First-principles data

bare RuAl(110) surface, surface Ru atom (bonded to 6 Al and 4 Ru, and to 2 C and Co of the adsorbate; 0.3 Å above the adsorbate-free surface's top heavy atom) beside reacted CoCp2 (split into C10H8Co (on Ru) and 2 × H (on Ru)), coverage 1.00 × 10¹⁴ cm⁻² | r2SCAN+rVV10 (remark: other products may be lower) | d(Ru–Co_ads) 2.85 Å
formation of GeCl$_{2}$(OH)(OOH) and GeH$_{3}$(OH) from H$_{2}$O$_{2}$ and GeCl$_{2}$(OH)(OGeH$_{3}$) in aqueous solution, non-ionized species at 1 mol·L⁻¹ in pure water, solvent not modeled explicitly | LC-ωPBE-D3(BJ)/SMD//B3LYP-D4 (remark: checked against only a few measurements) | Gibbs free energy of reaction at 25 °C 29.2 kJ/mol
Si in No. 227, recoiling Si atom, struck atom bonded to 4 Si, 144 atoms per cell, 0 K, momentum transfer along [0.78 0.26 1], 25° off the direction to a bonded atom, Si lying 3.7 Å downrange at a lateral offset of 0.9 Å | r2SCAN molecular dynamics | max. KE of any other atom (E$_{PKA}$ = 18.8 eV) 7.8 eV | max. KE of any other atom (E$_{PKA}$ = 20.6 eV) 8.4 eV
an isolated pair of neutral Xe and La atoms, lowest electronic state found, spin-unrestricted | scalar-relativistic MP2 (remark: unlike r2SCAN's) | excess of α over β electrons at an interatomic distance of 3.75 Å 1
Ga-substituted wurtzite Al$_{0.67}$Sc$_{0.33}$N (8.33% cation-site substitution), unstressed, disorder represented by a single Al$_{28}$Sc$_{16}$Ga$_{4}$N$_{48}$ quasirandom cell | GGA-PBEsol | a-axis length 3.271 Å | cell length c 5.007 Å
F-covered Mo(110) (3.6 F atoms per nm² on the terrace), etch step *MoF2 + *F → MoF3(g) (the Mo is an adatom, and takes F from the terrace), 1.12 nm² surface cell | rev-vdW-DF2//r2SCAN+rVV10 (remark: not checked against measurements; a structure isn't fully relaxed; its electronic state is in doubt) | reverse activation barrier relative to the adsorbed products 0.08 eV
amorphous InGaZnO$_{4}$ cooled from the melt at 270 K/ps, Zn atom (neighbours O at 1.85, 1.85 and 2.13 Å; nearest metal In at 3.23 Å; 1.99 Å from the defect) at an O vacancy (charge +2; the missing O was bonded to 2 In and 1 Zn; nearest metals Zn at 2.0 Å, In at 2.0 Å, In at 2.6 Å, Ga at 3.1 Å and Ga at 3.2 Å) | HSE06 on r2SCAN geometries (remark: such values missed their lab check; a learned potential made the glass; the sign means little, as η is near 1) | nuclear quadrupole coupling constant C_Q of ⁶⁷Zn -52.3 MHz | asymmetry η$_{Q}$ of the quadrupole coupling tensor 0.86
the gas-phase silylation Si(CH3)4 + SiH4 → CH3Si(CH3)2SiH3 + CH4 | PW6B95-D3(BJ)//ωB97X-D3(BJ) (remark: not checked against measurements) | singlet TS enthalpy relative to isolated reactants (T = 298 K) 315.3 kJ/mol
an O vacancy holding two H in amorphous In-Ga-Zn oxide (In:Ga:Zn = 5:1:3), mean over sites | DD-PBE0 + transition-state theory with r2SCAN prefactors (remark: a learned potential made the glass; not checked against measurements; a larger cell would probably lower r2SCAN's barrier at most sites) | lg of the lowest-barrier 2 metal–H → H$_{2}$ rate in s⁻¹, 0 charge state, 100 °C -2.0 | lg of the lowest-barrier 2 metal–H → H$_{2}$ rate in s⁻¹, 0 charge state, 250 °C 2.4 | lg of the lowest-barrier 2 metal–H → H$_{2}$ rate in s⁻¹, 0 charge state, 400 °C 4.8
self-trapped holes (a peroxide at charge +2) in amorphous In-Ga-Zn oxide (In:Ga:Zn = 2:1:1), on atoms within a few Å of an O site at the top of the valence band, originally bonded to Zn at 1.92 Å, In at 2.06 Å, In at 2.13 Å | HISS (remark: a learned potential made the glass; not checked against measurements, and a related check on crystals missed; one site in one model) | (2+/0) thermodynamic transition level below the conduction band edge 1.97 eV | (2+/0) thermodynamic transition level above the valence band edge 1.26 eV
the reaction CCHCHCC* → CHCHCC* + C* on Al/Co-terminated CoAl(110) | r2SCAN+rVV10//rev-vdW-DF2 (remark: the same calculation in rev-vdW-DF2 missed its lab check; the slab's lower magnetic state isn't used) | energy barrier for the surface reaction from the adsorbed initial state 1.57 eV
gaseous RuH(PF3)3, name: hydridotris(trifluorophosphine)ruthenium | binary-encounter-Bethe (BEB) theory on Hartree-Fock orbitals with an ωB97M-V threshold (remark: not checked against measurements; Hartree-Fock's electronic state may differ from DFT's) | Maxwellian-averaged ionization rate coefficient at an electron temperature of 2 eV 2.6e-16 m³/s | Maxwellian-averaged ionization rate coefficient at an electron temperature of 3 eV 2e-15 m³/s | Maxwellian-averaged ionization rate coefficient at an electron temperature of 5 eV 1.4e-14 m³/s | Maxwellian-averaged ionization rate coefficient at an electron temperature of 10 eV 9e-14 m³/s